La2Ir4ZnSn3 (P-4m2) was studied in DFT (r2SCAN), where its 3d-projected electron count per Zn site in the occupied bands equals 10, its mean energy of the filled zinc 3d states measured from the Fermi level equals -7.21 eV, its 5s-projected electron count per Sn site in the occupied bands equals 1.3, its mean energy of the filled tin 5s states measured from the Fermi level equals -8.22 eV, its 5p-projected electron count per Sn site in the occupied bands equals 2.7 and its mean energy of the filled tin 5p states measured from the Fermi level equals -3.55 eV.

Within r2SCAN+rVV10, RbHfSe2F (P21/m) is found to have a 4p-projected electron count per Rb site in the occupied bands of 6.0, an occupied Rb 4p band center relative to the valence band maximum of -10.18 eV, a 5d-projected electron count per Hf site in the occupied bands of 2.2, an occupied Hf 5d band center relative to the valence band maximum of -3.01 eV, a 4p-projected electron count per Se site in the occupied bands of 4.8 and an occupied Se 4p band center relative to the valence band maximum of -1.80 eV.

Within r2SCAN+rVV10, SrCdInBr5 (C2/c) is found to have a 4d-projected electron count per Cd site in the occupied bands of 10, an occupied Cd 4d band center relative to the valence band maximum of -7.78 eV, a 5s-projected electron count per In site in the occupied bands of 2.0, an occupied In 5s band center relative to the valence band maximum of -2.00 eV, a 5p-projected electron count per In site in the occupied bands of 0.8 and a 4p-projected electron count per Br site in the occupied bands of 5.6.

Li2IrPtCd2In2 (P-4m2) was studied in DFT (r2SCAN), where its 5d-projected electron count per Ir site in the occupied bands equals 8.4, its mean energy of the filled iridium 5d states measured from the Fermi level equals -2.23 eV, its 5d-projected electron count per Pt site in the occupied bands equals 9.2, its mean energy of the filled platinum 5d states measured from the Fermi level equals -3.24 eV, its 4d-projected electron count per Cd site in the occupied bands equals 10 and its mean energy of the filled cadmium 4d states measured from the Fermi level equals -9.12 eV.

Within DFT (r2SCAN), MgTiIn2 (P4/mmm) is found to have a 3d-projected electron count per Ti site in the occupied bands of 3.1, a mean energy of the filled titanium 3d states measured from the Fermi level of -1.53 eV, a 5s-projected electron count per In site in the occupied bands of 1.2, a mean energy of the filled indium 5s states measured from the Fermi level of -6.25 eV, a 5p-projected electron count per In site in the occupied bands of 2.6 and a mean energy of the filled indium 5p states measured from the Fermi level of -3.31 eV.

Within DFT (r2SCAN), V8Cr (I4/mmm) is found to have a 3d-projected electron count per V site in the occupied bands of 4.0, a mean energy of the filled vanadium 3d states measured from the Fermi level of -1.47 eV, a 3d-projected electron count per Cr site in the occupied bands of 5.3 and a mean energy of the filled chromium 3d states measured from the Fermi level of -1.55 eV.

Sc6Mg2CN (Fm-3m) was studied in DFT (r2SCAN), where its 3d-projected electron count per Sc site in the occupied bands equals 1.8, its mean energy of the filled scandium 3d states measured from the Fermi level equals -1.48 eV, its 2p-projected electron count per C site in the occupied bands equals 3.6, its mean energy of the filled carbon 2p states measured from the Fermi level equals -2.52 eV, its 2p-projected electron count per N site in the occupied bands equals 4.3 and its mean energy of the filled nitrogen 2p states measured from the Fermi level equals -4.05 eV.

La3CoIn3Ge2 (P-62m) was studied in DFT (r2SCAN), where its 4p-projected electron count per Ge site in the occupied bands equals 2.8 and its mean energy of the filled germanium 4p states measured from the Fermi level equals -2.24 eV.

Within r2SCAN+rVV10, Sr4BiS2 (Cmcm) is found to have a 6s-projected electron count per Bi site in the occupied bands of 1.8, an occupied Bi 6s band center relative to the valence band maximum of -10.26 eV, a 6p-projected electron count per Bi site in the occupied bands of 4.9, an occupied Bi 6p band center relative to the valence band maximum of -1.72 eV, a 3p-projected electron count per S site in the occupied bands of 5.4 and an occupied S 3p band center relative to the valence band maximum of -3.81 eV.

Within r2SCAN+rVV10, RbAgZrTe3 (P21/m) is found to have a 5s-projected electron count per Te site in the occupied bands of 1.8, an occupied Te 5s band center relative to the valence band maximum of -11.09 eV, a 5p-projected electron count per Te site in the occupied bands of 4.7 and an occupied Te 5p band center relative to the valence band maximum of -2.54 eV.

Within DFT (r2SCAN), La2Cu3GaSn4 (P-4m2) is found to have a 5p-projected electron count per Sn site in the occupied bands of 2.9 and a mean energy of the filled tin 5p states measured from the Fermi level of -3.22 eV.

Within r2SCAN+rVV10, GdI3 (C2/m) is found to have a 5d-projected electron count per Gd site in the occupied bands of 1.8, a 4f-projected electron count per Gd site in the occupied bands of 7.1, an occupied Gd 4f band center relative to the valence band maximum of -4.53 eV, a 5p-projected electron count per I site in the occupied bands of 5.3 and an occupied I 5p band center relative to the valence band maximum of -1.33 eV.